Calculated properties

When TiPt<sub>2</sub>Ag in I4/mmm is calculated with PET-OMat-S (machine-learned potential), the elastic constant C44 is 103.0 GPa, the Poisson's ratio (Hill average) is 0.318, the longitudinal speed of sound in a polycrystal is 4.592 km/s, the transverse speed of sound in a polycrystal is 2.373 km/s and the elastic Debye temperature is 315.6 K.

When Pb<sub>3</sub>S<sub>2</sub>Se in P4/mmm is calculated with DFT-PBEsol, the elastic constant C44 is 18.15 GPa, the Poisson's ratio (Hill average) is 0.270, the longitudinal speed of sound in a polycrystal is 3.527 km/s, the transverse speed of sound in a polycrystal is 1.981 km/s, the elastic Debye temperature is 219.7 K and the hole mass (harmonic mean over directions) is 0.117 m_e.

We ran PET-OMAD-S+D3(BJ) (machine-learned potential) on CsLuTe<sub>2</sub> in R-3m and found that its elastic constant C44 is 25.83 GPa, its Poisson's ratio (Hill average) is 0.278, its longitudinal speed of sound in a polycrystal is 2.829 km/s, its transverse speed of sound in a polycrystal is 1.568 km/s and its elastic Debye temperature is 159.3 K.

When CuAuSn in R-3m is calculated with PET-MAD-S 1.6 (machine-learned potential), the elastic constant C44 is 9.51 GPa, the Poisson's ratio (Hill average) is 0.407, the longitudinal speed of sound in a polycrystal is 3.254 km/s, the transverse speed of sound in a polycrystal is 1.286 km/s and the elastic Debye temperature is 162.3 K.

We ran SG4 on In<sub>2</sub>Al<sub>2</sub>As<sub>3</sub>Sb in R3m and found that its elastic constant C44 is 22.31 GPa, its Poisson's ratio (Hill average) is 0.307, its Vickers hardness (empirical estimate) is 3.827 GPa, its longitudinal speed of sound in a polycrystal is 4.320 km/s, its transverse speed of sound in a polycrystal is 2.278 km/s and its elastic Debye temperature is 253.4 K.

When Ta<sub>5</sub>Pt<sub>2</sub> in I4/mmm is calculated with EAM (force field) (remark: doubtful: it relaxed to a cell whose proportions differ from the given one's by over 8%), the elastic constant C44 is 79.46 GPa, the Poisson's ratio (Hill average) is 0.367, the longitudinal speed of sound in a polycrystal is 3.906 km/s, the transverse speed of sound in a polycrystal is 1.790 km/s and the elastic Debye temperature is 231.2 K.

We ran PET-OMat-S (machine-learned potential) on NaAuCdS<sub>2</sub> in P3m1 (remark: doubtful: the cell is unstable against strain in DFT) and found that its elastic constant C44 is 6.44 GPa, its Poisson's ratio (Hill average) is 0.402, its longitudinal speed of sound in a polycrystal is 3.150 km/s, its transverse speed of sound in a polycrystal is 1.278 km/s and its elastic Debye temperature is 151.1 K.

We ran PET-OMat-S (machine-learned potential) on CaZnC<sub>2</sub>N<sub>4</sub> in R-3m (SL with (m, n) = (1, 1)) and found that its elastic constant C44 is 8.93 GPa, its Poisson's ratio (Hill average) is 0.407, its longitudinal speed of sound in a polycrystal is 5.886 km/s, its transverse speed of sound in a polycrystal is 2.331 km/s and its elastic Debye temperature is 335.6 K.

We ran DFT-r2SCAN on calcite lutetium borate and found that its elastic constant C44 is 74.42 GPa, its Poisson's ratio (Hill average) is 0.308, its longitudinal speed of sound in a polycrystal is 6.099 km/s, its transverse speed of sound in a polycrystal is 3.209 km/s and its elastic Debye temperature is 475.6 K.

We ran PET-OMAD-S (machine-learned potential) on Ca<sub>2</sub>SeH<sub>2</sub> in I4/mmm and found that its elastic constant C44 is 6.55 GPa, its Poisson's ratio (Hill average) is 0.313, its longitudinal speed of sound in a polycrystal is 5.282 km/s, its transverse speed of sound in a polycrystal is 2.756 km/s and its elastic Debye temperature is 363.2 K.

We ran PET-OMat-S (machine-learned potential) on Hf<sub>2</sub>WPd in P4/mmm and found that its elastic constant C44 is 60.02 GPa, its Poisson's ratio (Hill average) is 0.353, its longitudinal speed of sound in a polycrystal is 3.894 km/s, its transverse speed of sound in a polycrystal is 1.855 km/s and its elastic Debye temperature is 235.5 K.

When CaRhP in P6<sub>3</sub>/mmc is calculated with PET-OMat-S (machine-learned potential), the elastic constant C44 is 30.92 GPa, the Poisson's ratio (Hill average) is 0.300, the longitudinal speed of sound in a polycrystal is 5.602 km/s, the transverse speed of sound in a polycrystal is 2.995 km/s and the elastic Debye temperature is 368.4 K.